DFT results

Compound; Symmetry; System; Theory; Remark; Result
stannite BeCu2SnSe4; I-42m; -; hybrid DFT (HSE06); -; calculated E_gap 0.62 eV
rhombohedral Sc2MgTe4; R-3m; -; r2SCAN+D3(BJ); -; bulk modulus B 33 GPa
wurtzite AlN; P63mc; +1.12% shear strain between [11-20] and [1-100]; GLLB-SC; -; hole effective mass m_h* harmonically averaged over directions 0.756 m_e
BiSb3SeTe5; -; ultrathin sheet, +1% uniaxial strain in its plane, at right angles to a shortest lattice vector; DFT (r2SCAN); doubtful; electron affinity χ 4.32 eV
rhombohedral Mn2CuIO6; R3; -; CHGNet 0.3.0 (machine-learned potential); -; "single-crystal elastic constant C44 11.57 GPa; Poisson's ratio (Voigt–Reuss–Hill average) 0.379; speed of sound (longitudinal, polycrystalline) 4.070 km/s; transverse wave speed c_T in a polycrystalline solid 1.800 km/s; Debye temperature Θ_D from the average sound velocity 259.7 K"
RhCoRu2Ni2; Cm; at 4 GPa; MACE-MPA-0 (machine-learned potential); -; mean atomic volume 12.4 Å3/atom
orthorhombic GaCo5C2; Immm; +1% biaxial strain in the (001) plane; hybrid DFT (HSE06); -; net magnetization 0.24 μ_B/atom
monoclinic ZnCd4S3Te2; Cm; -; DFT (PBEsol); -; mean atomic volume 27.1 Å3/atom